transition-state theory on RPBE run on single H adatom on the Ni(111) surface (remark: the same calculation in r2SCAN+rVV10 missed its lab check on barriers) finished: rate per path of hopping in the easiest direction (25 °C) = 7.3e+10 s⁻¹, rate per path of hopping in the easiest direction (100 °C) = 2.1e+11 s⁻¹, rate per path of hopping in the easiest direction (250 °C) = 7.4e+11 s⁻¹
transition-state theory on RPBE with r2SCAN+rVV10's prefactor run on single Co adatom on Cu(111) with Si in a quarter of its top layer (remark: not checked against measurements; the added element's arrangement is assumed) finished: rate per path of hopping in the easiest direction (25 °C) = 2200 s⁻¹, rate per path of hopping in the easiest direction (100 °C) = 150000 s⁻¹, rate per path of hopping in the easiest direction (250 °C) = 1.9e+07 s⁻¹, rate per path of hopping in the easiest direction (400 °C) = 2.7e+08 s⁻¹
transition-state theory on r2SCAN+rVV10 run on a single Ni adatom on graphene (remark: this method missed its lab check on barriers) finished: rate per path of hopping in the easiest direction (25 °C) = 1.8e+08 s⁻¹, rate per path of hopping in the easiest direction (100 °C) = 1.3e+09 s⁻¹, rate per path of hopping in the easiest direction (250 °C) = 1.3e+10 s⁻¹, rate per path of hopping in the easiest direction (400 °C) = 4.7e+10 s⁻¹
transition-state theory on PBEsol run on single Cu adatom on one pseudomorphic layer of Ru grown on Ta(110) (remark: not checked against measurements; the clean slab's structure differs between functionals; the added element's arrangement is assumed; the prefactor is assumed, and may be tenfold off) finished: rate per path of hopping in the easiest direction (25 °C) = 120 s⁻¹, rate per path of hopping in the easiest direction (100 °C) = 22000 s⁻¹, rate per path of hopping in the easiest direction (250 °C) = 8.7e+06 s⁻¹, rate per path of hopping in the easiest direction (400 °C) = 2.6e+08 s⁻¹
transition-state theory on r2SCAN+rVV10 with RPBE's prefactor run on one Ir adatom on the Co(0001) surface biaxially compressed by 1.5% (remark: not checked against measurements; only a scale, as the barrier is under 3 kT) finished: rate per path of hopping in the easiest direction (25 °C) = 4.3e+11 s⁻¹, rate per path of hopping in the easiest direction (100 °C) = 5.8e+11 s⁻¹, rate per path of hopping in the easiest direction (250 °C) = 8e+11 s⁻¹, rate per path of hopping in the easiest direction (400 °C) = 9.7e+11 s⁻¹
transition-state theory on RPBE with r2SCAN+rVV10's prefactor run on single Cu adatom on one pseudomorphic layer of Rh grown on Ru(0001) (remark: not checked against measurements; the added element's arrangement is assumed) finished: rate per path of hopping in the easiest direction (25 °C) = 6.6e+10 s⁻¹
transition-state theory on RPBE with r2SCAN+rVV10's prefactor run on single Rh adatom on unpassivated W-terminated WC(0001) (remark: the same calculation in r2SCAN+rVV10 missed its lab check on barriers) finished: rate per path of hopping in the easiest direction (25 °C) = 74 s⁻¹, rate per path of hopping in the easiest direction (100 °C) = 11000 s⁻¹, rate per path of hopping in the easiest direction (250 °C) = 3.2e+06 s⁻¹, rate per path of hopping in the easiest direction (400 °C) = 7.6e+07 s⁻¹
transition-state theory on r2SCAN+rVV10 run on a single Cu adatom on W(110) (remark: this method missed its lab check on barriers) finished: rate per path of hopping in the easiest direction (25 °C) = 2.7e+06 s⁻¹, rate per path of hopping in the easiest direction (100 °C) = 3.4e+07 s⁻¹, rate per path of hopping in the easiest direction (250 °C) = 6.1e+08 s⁻¹, rate per path of hopping in the easiest direction (400 °C) = 3e+09 s⁻¹
transition-state theory on PBEsol with r2SCAN+rVV10's prefactor run on a single Ir adatom on Ir(100) (remark: the same calculation in r2SCAN+rVV10 missed its lab check on barriers) finished: rate per path of hopping in the easiest direction (25 °C) = 3.6e-09 s⁻¹, rate per path of hopping in the easiest direction (100 °C) = 5.3e-05 s⁻¹, rate per path of hopping in the easiest direction (250 °C) = 3.0 s⁻¹, rate per path of hopping in the easiest direction (400 °C) = 1300 s⁻¹
transition-state theory on PBEsol with r2SCAN+rVV10's prefactor run on single W adatom on one pseudomorphic layer of Pd grown on Mo(110) (remark: not checked against measurements; the adatom is metastable, as it's lower once it enters or rearranges the surface; the added element's arrangement is assumed) finished: rate per path of hopping in the easiest direction (25 °C) = 8e-06 s⁻¹, rate per path of hopping in the easiest direction (100 °C) = 0.032 s⁻¹, rate per path of hopping in the easiest direction (250 °C) = 390 s⁻¹, rate per path of hopping in the easiest direction (400 °C) = 74000 s⁻¹
transition-state theory on r2SCAN+rVV10 run on a single Au adatom on Au(111) under 3% of biaxial compression (remark: not checked against measurements; only a scale, as the barrier is under 3 kT) finished: rate per path of hopping in the easiest direction (25 °C) = 1.1e+11 s⁻¹, rate per path of hopping in the easiest direction (100 °C) = 1.8e+11 s⁻¹, rate per path of hopping in the easiest direction (250 °C) = 3.1e+11 s⁻¹, rate per path of hopping in the easiest direction (400 °C) = 4.3e+11 s⁻¹
transition-state theory on RPBE with PBEsol's prefactor run on isolated Cu adatom on Rh(111) covered with 0.25 ML of N (remark: not checked against measurements; the added element's arrangement is assumed) finished: rate per path of hopping in the easiest direction (25 °C) = 1.1e+10 s⁻¹, rate per path of hopping in the easiest direction (100 °C) = 3.4e+10 s⁻¹, rate per path of hopping in the easiest direction (250 °C) = 1.2e+11 s⁻¹
transition-state theory on r2SCAN+rVV10 with PBEsol's prefactor run on a single Ru adatom on Pd(111) (remark: this method missed its lab check on barriers; the slab's magnetism may be an artefact) finished: rate per path of hopping in the easiest direction (25 °C) = 3.1e+10 s⁻¹, rate per path of hopping in the easiest direction (100 °C) = 7.5e+10 s⁻¹
transition-state theory on r2SCAN+rVV10 with rev-vdW-DF2's prefactor run on isolated Mn atom adsorbed on the bare Ta termination of θ-TaN(0001) (remark: this method missed its lab check on barriers; the program warned about an electronic state; the slab's magnetism may be an artefact; only a scale, as the barrier is under 3 kT) finished: rate per path of hopping in the easiest direction (250 °C) = 3.8e+10 s⁻¹, rate per path of hopping in the easiest direction (400 °C) = 7.1e+10 s⁻¹
transition-state theory on rev-vdW-DF2 with r2SCAN+rVV10's prefactor run on single Mo atom adsorbed on bare Si(100) in the p(2×2) asymmetric-dimer reconstruction (remark: the same calculation in r2SCAN+rVV10 missed its lab check on barriers; it lies within the top layers, so is no ordinary adatom; probably depends on the cell's size; assumes that the spin changes freely along the path) finished: rate per path of hopping in the easiest direction (25 °C) = 2.8e-20 s⁻¹, rate per path of hopping in the easiest direction (100 °C) = 1.1e-13 s⁻¹, rate per path of hopping in the easiest direction (250 °C) = 3.7e-06 s⁻¹, rate per path of hopping in the easiest direction (400 °C) = 0.055 s⁻¹
transition-state theory on r2SCAN+rVV10 with rev-vdW-DF2's prefactor run on single N atom adsorbed on the pristine β-Mo2N(001) surface (remark: this method missed its lab check on barriers; the slab's magnetism may be an artefact) finished: rate per path of hopping in the easiest direction (25 °C) = 1.2e-07 s⁻¹, rate per path of hopping in the easiest direction (100 °C) = 0.0013 s⁻¹, rate per path of hopping in the easiest direction (250 °C) = 47 s⁻¹, rate per path of hopping in the easiest direction (400 °C) = 16000 s⁻¹